Relaxed structures from a DFT study of atomic W adsorbed on Si-terminated tetragonal WSi2(112) precovered with 12.1 Si per nm²

They can include metastable forms and reference structures, such as a clean host or a free molecule. Learned potentials proposed many of the starting structures, and made any amorphous part.

A slab (Si75W25), relaxed in rev-vdW-DF2 with the first 48 atoms held:
100
Lattice="12.8777 0 0 -3.2607 9.6582 0 0 0 25" pbc="T T F"
Si 3.079 3.092 6
Si 9.518 3.092 6
Si -0.154 6.311 6
Si 6.285 6.311 6
Si 3.051 9.531 6
Si 9.49 9.531 6
Si 5.51 2.3 6.67
Si 11.949 2.3 6.67
Si 2.276 5.519 6.67
Si 8.715 5.519 6.67
Si -0.957 8.739 6.67
Si 5.482 8.739 6.67
W 1.479 1.485 7.322
W 7.918 1.485 7.322
W 4.685 4.705 7.322
W 11.124 4.705 7.322
W 1.451 7.924 7.322
W 7.89 7.924 7.322
Si 3.887 0.671 7.973
Si 10.326 0.671 7.973
Si 0.654 3.89 7.973
Si 7.093 3.89 7.973
Si 3.86 7.109 7.973
Si 10.299 7.109 7.973
Si 3.085 3.098 8.643
Si 9.524 3.098 8.643
Si -0.148 6.317 8.643
Si 6.29 6.317 8.643
Si 3.057 9.537 8.643
Si 9.496 9.537 8.643
W 5.493 2.283 9.294
W 11.932 2.283 9.294
W 2.26 5.503 9.294
W 8.699 5.503 9.294
W -0.973 8.722 9.294
W 5.465 8.722 9.294
Si 1.462 1.468 9.946
Si 7.901 1.468 9.946
Si 4.668 4.688 9.946
Si 11.107 4.688 9.946
Si 1.435 7.907 9.946
Si 7.874 7.907 9.946
Si 3.893 0.676 10.616
Si 10.332 0.676 10.616
Si 0.66 3.896 10.616
Si 7.099 3.896 10.616
Si 3.866 7.115 10.616
Si 10.304 7.115 10.616
W 3.071 3.111 11.308
W 9.517 3.081 11.301
W -0.159 6.307 11.274
W 6.294 6.308 11.29
W 3.039 9.521 11.346
W 9.488 9.523 11.266
Si 5.469 2.3 11.918
Si 11.93 2.283 11.89
Si 2.265 5.52 11.9
Si 8.697 5.511 11.918
Si -0.962 8.724 11.893
Si 5.487 8.697 11.922
Si 1.42 7.911 12.642
Si 1.453 1.461 12.676
Si 7.918 1.486 12.659
Si 4.67 4.713 12.668
Si 11.131 4.674 12.686
Si 7.89 7.882 12.652
W 10.355 0.668 13.24
W 0.669 3.9 13.22
W 7.114 3.896 13.204
W 3.886 7.135 13.246
W 10.318 7.119 13.188
W 3.888 0.715 13.257
Si 3.018 3 13.946
Si 9.51 2.979 13.911
Si -0.22 6.268 13.924
Si 9.471 9.443 13.859
Si 6.183 6.239 13.95
Si 3 9.518 14.06
Si -0.65 2.125 14.491
Si 5.69 2.247 14.523
Si 9.104 5.223 14.526
Si 2.204 5.59 14.465
Si -0.973 8.779 14.502
Si 5.387 8.983 14.547
W 1.364 7.903 15.182
Si 6.791 4.375 15.717
Si 9.731 7.416 15.716
Si 1.199 3.539 15.78
Si 7.734 9.557 15.774
Si 3.768 7.407 15.877
Si 4.107 0.645 15.997
Si 3.615 4.054 16.07
Si 6.959 6.872 16.133
Si 1.747 0.61 16.53
Si -0.819 8.051 16.825
Si -0.217 1.874 16.888
Si 8.733 5.456 16.942
Si 2.044 5.726 16.922
Si 5.377 2.698 16.956
Si 5.609 8.615 17.026

A slab (Si75W25), relaxed in rev-vdW-DF2 with the first 48 atoms held:
100
Lattice="12.8777 0 0 -3.2607 9.6582 0 0 0 25" pbc="T T F"
Si 3.079 3.092 6
Si 9.518 3.092 6
Si -0.154 6.311 6
Si 6.285 6.311 6
Si 3.051 9.531 6
Si 9.49 9.531 6
Si 5.51 2.3 6.67
Si 11.949 2.3 6.67
Si 2.276 5.519 6.67
Si 8.715 5.519 6.67
Si -0.957 8.739 6.67
Si 5.482 8.739 6.67
W 1.479 1.485 7.322
W 7.918 1.485 7.322
W 4.685 4.705 7.322
W 11.124 4.705 7.322
W 1.451 7.924 7.322
W 7.89 7.924 7.322
Si 3.887 0.671 7.973
Si 10.326 0.671 7.973
Si 0.654 3.89 7.973
Si 7.093 3.89 7.973
Si 3.86 7.109 7.973
Si 10.299 7.109 7.973
Si 3.085 3.098 8.643
Si 9.524 3.098 8.643
Si -0.148 6.317 8.643
Si 6.29 6.317 8.643
Si 3.057 9.537 8.643
Si 9.496 9.537 8.643
W 5.493 2.283 9.294
W 11.932 2.283 9.294
W 2.26 5.503 9.294
W 8.699 5.503 9.294
W -0.973 8.722 9.294
W 5.465 8.722 9.294
Si 1.462 1.468 9.946
Si 7.901 1.468 9.946
Si 4.668 4.688 9.946
Si 11.107 4.688 9.946
Si 1.435 7.907 9.946
Si 7.874 7.907 9.946
Si 3.893 0.676 10.616
Si 10.332 0.676 10.616
Si 0.66 3.896 10.616
Si 7.099 3.896 10.616
Si 3.866 7.115 10.616
Si 10.304 7.115 10.616
W 3.081 3.092 11.288
W 9.518 3.09 11.322
W -0.165 6.311 11.31
W 6.283 6.316 11.284
W 3.048 9.523 11.323
W 9.491 9.533 11.314
Si 5.479 2.296 11.919
Si 11.953 2.282 11.918
Si 2.272 5.492 11.926
Si 8.69 5.506 11.936
Si -0.981 8.734 11.923
Si 5.459 8.712 11.938
Si 7.875 7.969 12.515
Si 1.487 1.492 12.644
Si 4.669 4.683 12.627
Si 7.887 1.456 12.667
Si 11.121 4.699 12.654
Si 1.443 7.909 12.665
W 3.898 0.693 13.224
W 10.341 0.693 13.229
W 0.671 3.893 13.224
W 7.106 3.869 13.231
W 3.858 7.106 13.255
W 10.29 7.124 13.285
Si 6.268 6.229 13.836
Si 9.45 3.005 13.893
Si 3.073 3.122 13.886
Si -0.196 6.248 13.897
Si 2.98 9.452 13.924
Si 9.566 9.56 13.884
Si 5.799 2.102 14.58
Si 11.753 2.665 14.592
Si 9.076 5.241 14.648
Si 2.114 5.754 14.633
Si -0.606 8.556 14.572
Si 5.288 9.028 14.594
Si 8.047 7.464 14.872
Si 4.682 6.377 15.65
Si 10.828 0.424 15.663
Si 3.296 1.333 15.716
Si 1.242 3.158 15.723
Si 6.386 4.49 15.677
Si 10.387 7.219 16.032
Si 3.881 4.056 16.11
Si 0.511 0.336 16.235
Si 8.237 5.762 16.848
Si 5.837 8.227 16.79
Si 5.329 2.358 16.935
Si 12.04 2.227 16.997
Si 1.986 5.153 16.967
Si -0.777 8.832 16.978
W 8.296 8.261 17.062

A slab (Si75W24), relaxed in rev-vdW-DF2 with the first 48 atoms held:
99
Lattice="12.8777 0 0 -3.2607 9.6582 0 0 0 25" pbc="T T F"
Si 3.079 3.092 6
Si 9.518 3.092 6
Si -0.154 6.311 6
Si 6.285 6.311 6
Si 3.051 9.531 6
Si 9.49 9.531 6
Si 5.51 2.3 6.67
Si 11.949 2.3 6.67
Si 2.276 5.519 6.67
Si 8.715 5.519 6.67
Si -0.957 8.739 6.67
Si 5.482 8.739 6.67
W 1.479 1.485 7.322
W 7.918 1.485 7.322
W 4.685 4.705 7.322
W 11.124 4.705 7.322
W 1.451 7.924 7.322
W 7.89 7.924 7.322
Si 3.887 0.671 7.973
Si 10.326 0.671 7.973
Si 0.654 3.89 7.973
Si 7.093 3.89 7.973
Si 3.86 7.109 7.973
Si 10.299 7.109 7.973
Si 3.085 3.098 8.643
Si 9.524 3.098 8.643
Si -0.148 6.317 8.643
Si 6.29 6.317 8.643
Si 3.057 9.537 8.643
Si 9.496 9.537 8.643
W 5.493 2.283 9.294
W 11.932 2.283 9.294
W 2.26 5.503 9.294
W 8.699 5.503 9.294
W -0.973 8.722 9.294
W 5.465 8.722 9.294
Si 1.462 1.468 9.946
Si 7.901 1.468 9.946
Si 4.668 4.688 9.946
Si 11.107 4.688 9.946
Si 1.435 7.907 9.946
Si 7.874 7.907 9.946
Si 3.893 0.676 10.616
Si 10.332 0.676 10.616
Si 0.66 3.896 10.616
Si 7.099 3.896 10.616
Si 3.866 7.115 10.616
Si 10.304 7.115 10.616
W 3.078 3.098 11.283
W 9.523 3.087 11.303
W -0.159 6.312 11.304
W 6.294 6.314 11.289
W 3.05 9.523 11.32
W 9.49 9.535 11.288
Si 5.485 2.296 11.936
Si 11.961 2.282 11.909
Si 2.278 5.509 11.914
Si 8.688 5.509 11.936
Si -0.992 8.734 11.944
Si 5.476 8.726 11.888
Si 1.491 1.494 12.639
Si 7.901 7.899 12.622
Si 7.89 1.446 12.725
Si 4.679 4.71 12.664
Si 11.118 4.702 12.665
Si 1.427 7.919 12.656
W 3.881 0.682 13.208
W 10.35 0.69 13.208
W 0.688 3.919 13.217
W 7.11 3.893 13.213
W 3.888 7.147 13.194
W 10.299 7.109 13.239
Si 9.462 3.009 13.886
Si 3.112 3.155 13.881
Si -0.184 6.236 13.91
Si 6.193 6.301 13.909
Si 9.484 9.587 13.879
Si 2.925 9.484 13.987
Si 5.628 8.741 14.49
Si 5.804 2.103 14.636
Si 11.774 2.624 14.56
Si 9.002 5.293 14.615
Si 2.216 5.76 14.607
Si -0.641 8.498 14.627
Si 3.207 1.376 15.587
Si 6.368 4.591 15.618
Si 9.492 7.844 15.612
Si 10.884 0.243 15.726
Si 1.21 3.331 15.681
Si 3.606 7.969 15.744
Si 0.828 0.735 16.09
Si 4.083 3.963 16.21
Si 7.162 7.067 16.154
Si 12.002 2.18 16.933
Si 8.314 5.124 16.939
Si 5.07 1.937 16.987
Si 2.2 5.199 16.958
Si -1.42 8.436 16.959
Si 5.711 8.765 16.982
